DFT results

Within HSE06@PBE, the (1 0 0) surface of GePbSSe (Pmn2₁, orthorhombic) (8.0 Å thick film) is found to have an IP of 5.02 eV.
A sheet of 1T-HfSe2 (P-3m1) (2 layers) was studied in DFT-LDA, where its IP equals 5.64 eV.